Calculated properties

r2SCAN on r2SCAN+rVV10 geometries gives a surface Hf atom (bonded to 3 O and 4 F, and to F of the adsorbate; 2.1 Å below the adsorbate-free surface's top heavy atom) beside intact adsorbed XeF2 on fluorinated (-111) facet of m-HfO$_{2}$ (θ_F = 18.3 nm⁻²) (coverage 0.76 per nm²) (remark: the surface is metastable, as it has a lower form; a bond of the surface opens) a ground-state partial charge on Hf from Bader analysis of 2.74 e and a Hf Bader charge (core-hole state, incl. hole charge) of 2.93 e.